DFT results

With r²SCAN on HSE06 geometries, we obtain for a pair made of lutetium on the hafnium site and carbon on the oxygen site (LuHf–CO) in monoclinic HfO2 (space group P21/c) (charge 0, spin 1/2, on the O site with 3 Hf at a mean 2.08 Å, about C1 symmetry, nucleus: Hf with 7 O at 2.04 to 2.24 Å, 3.14 Å from the atom with the most spin) a net spin within the atom's Voronoi cell of 0.011 electrons.

Calculations on a Sr atom (bonded to 10 C, and to 3 O of the surface) of intact adsorbed SrCp2 on α-cristobalite SiO2(101) with 4.9 Q³ silanols/nm² (surface concentration Γ = 0.61 nm⁻²) with r²SCAN ΔSCF on r²SCAN+rVV10 geometries (remark: not checked against measurements) yield a core-level Sr 3d5/2 binding-energy shift (relative to Sr bonded to 10 C in gaseous SrCp2) of -1.36 eV, an initial-state part of the Sr 3d5/2 shift (relative to Sr bonded to 10 C in gaseous SrCp2) of -0.71 eV and a final-state (screening) part of the Sr 3d5/2 shift (relative to Sr bonded to 10 C in gaseous SrCp2) of -0.65 eV.